Q: What does r²SCAN+SOC give for the Va_Sr⁰ defect in tetragonal AuSi₂SrZn [#119] (supercell size: 25 atoms, reference: pure elements)?
A: The E_f is 3.57 eV.

Q: What does LDA give for a neutral In-on-Y antisite in YAuIn [P31m] (27-atom cell, from the pure elements) (remark: doubtful: it includes the strain energy of another functional's geometry)?
A: The E_f is 2.09 eV.

Q: What does r²SCAN+rVV10 give for a neutral W vacancy in TaWS2Se2 [R3m] (24-atom cell)?
A: The DOS within ~0.4 eV of E_F is 0.593 states/eV per atom.

Task: estimate the rSCAN result for the I_Se defect in pyrite-type MgSe₂ (1 in every 16 substituted).
Answer: net spin magnetic moment per cell 1 Bohr magnetons and highest spin moment of any atom 0.400 Bohr magnetons

Q: What does r²SCAN give for the Al_Ti defect in a sheet of Se₈Ti₃Zr (1 in every 9 substituted)?
A: The lattice parameter a is 7.244 Å, the vertical distance between the top and bottom atoms is 3.110 Å, the average bond length at the dopant site (6 nearest neighbors) is 2.577 Å and the per-atom area change ΔA/A_0 is -0.296 %.

Q: What does GGA-PBEsol give for the monoclinic La₂NiO₆Pt(010) surface [#14] (5.7 Å slab)?
A: The workfunction is 5.26 eV.

Q: What does HSE give for tetragonal Cr₂FeGaN [#123]?
A: The highest spin moment of any atom is 2.787 Bohr magnetons.

Task: estimate the LDA result for NbRuCu [I4mm] (remark: doubtful: it includes the strain energy of another functional's geometry).
Answer: heat of formation -0.03 eV/atom

Task: estimate the r²SCAN+D3(BJ)-ATM result for tetragonal Nb₂Pd [#129].
Answer: DOS within ~0.4 eV of E_F 0.782 states/eV per atom

Task: estimate the HSE06+D3 result for a sheet of orthorhombic astatine (At) [#64] (2-layer slab).
Answer: ionization potential 6.09 eV

Task: estimate the r²SCAN result for the Va_Mg⁰ defect (site 1 of 2) in orthorhombic Cd₄Mg₂SeTe₅ [#25] (supercell of 24 atoms).
Answer: mean outward NN displacement Δr around the defect -0.094 Å and largest atomic shift in the host crystal 0.101 Å

Task: estimate the GGA-PBEsol result for orthorhombic AlMn₅ [#65].
Answer: atomic volume 11.1 Å^3/atom

Q: What does TM give for trigonal F₄Fe₃MnSe₄ [#156] (remark: doubtful: it includes the strain energy of another functional's geometry)?
A: The energy relative to the composition-weighted average of MnSeF and FeSeF in their P3m1 forms is 14.96 meV per atom.

Task: estimate the HSE result for the monoclinic Fe₂Hf₃Si₄(010) surface [#12] (3.9 Å slab).
Answer: calculated electronic band gap 0.00 eV

Q: What does WC give for Au2Ag3 [C2/m]?
A: The DOS within ~0.4 eV of E_F is 0.268 states/eV per atom.

Task: estimate the r²SCAN result for the (010) surface of Zr2Ti3RuN6 [C2/m] (13.8 Å film).
Answer: workfunction 2.96 eV

Q: What does HSE give for the monoclinic Al₂Ga₂PSb₃(010) surface [#8] (8.4 Å slab)?
A: The ionization potential is 5.26 eV.

Task: estimate the HSE12s result for the Ti_Zr defect (6-fold site) in monoclinic FeSb₅Zr₁₀ [#5] (1 in every 20 substituted) (remark: doubtful: the cells may be in different spin or electronic states, so their differences needn't come from the stated change).
Answer: spin polarization ratio near the Fermi energy -2.57 % and net spin magnetic moment per cell 5.932 Bohr magnetons

Task: estimate the DD-r²SCANH result for tetragonal GaInO₆W [#113].
Answer: calculated largest gap near E_F 3.581 eV and calculated energy gap between occupied and unoccupied states 3.581 eV

Task: estimate the HSE result for the monoclinic LiSe₂TlZn(110) surface [#12] (11.6 Å slab).
Answer: calculated smallest valence-to-conduction band gap at the same k-point 2.478 eV

Q: What does GGA-PBEsol give for the rhombohedral CoIr₃(112̄0) surface [#166] (8.0 Å slab)?
A: The workfunction is 4.87 eV.

Task: estimate the LDA result for the tetragonal AlCuPt₂(100) surface [#139] (4.0 Å slab) (remark: doubtful: it includes the strain energy of another functional's geometry).
Answer: γ_surf 2.25 J m⁻²

Q: What does r²SCAN give for the tetragonal Ag₂MgS₄Si(100) surface [#121] (5.5 Å slab)?
A: The ionization potential is 5.97 eV.

Task: estimate the GGA-PBEsol result for rhombohedral In₆Sn₇ [#166].
Answer: DOS within ~0.4 eV of E_F 0.498 states/eV per atom

Q: What does r²SCAN give for Bi substituting for Te in FrKAg2Te2 [P-3m1] (1 in 8) (remark: doubtful: the moment doesn't fit the electron count, so bands are partly filled on this k-mesh)?
A: The net spin magnetic moment per cell is 0.556 Bohr magnetons and the highest spin moment of any atom is 0.122 Bohr magnetons.

Task: estimate the optB88-vdW result for orthorhombic HfScZr₂ [#62].
Answer: DOS within ~0.4 eV of E_F 1.044 states/eV per atom

Task: estimate the r²SCAN result for the (10-11) surface of VCo6Ge6 [P6/mmm] (11.2 Å film).
Answer: total magnetic moment per atom 0.72 μB per atom

Q: What does HSE give for the tetragonal Al₂CoTa(110) surface [#123] (6.0 Å slab) (remark: doubtful: it includes the strain energy of another functional's geometry)?
A: The γ_surf is 1.87 J m⁻².

Q: What does HSE03 give for the Cl_O defect in hexagonal ruthenium(VI) oxide (RuO₃) [#182] (1 in every 18 substituted)?
A: The DOS within ~0.4 eV of E_F is 0.399 states/eV per atom.

Task: estimate the r²SCAN+rVV10 result for cubic AgBa₄Cu₃Sb₄Sr₄ [#215] (remark: doubtful: it includes the strain energy of another functional's geometry).
Answer: energy relative to the composition-weighted average of BaSrAgSb and BaSrCuSb in their F4̄3m forms 0.410 meV per atom

Q: What does GGA-PBEsol give for a (100) film of AsPSr₂Zn (~14 Å thick, indexed on the ordered crystal's axes, outermost P replaced by N)?
A: The average nearest-neighbor distance ⟨d_NN⟩ is 2.454 Å, the vertical distance between the top and bottom atoms is 10.81 Å and the distance from a substituted site to the nearest host atom in the film is 1.881 Å.

Task: estimate the r²SCAN0 result for the Se_Te defect (site 4 of 5) in monoclinic Hg₃Te₅Zn₂ [#8] (1 in every 15 substituted).
Answer: calculated largest gap near E_F 1.418 eV and calculated energy gap between occupied and unoccupied states 1.418 eV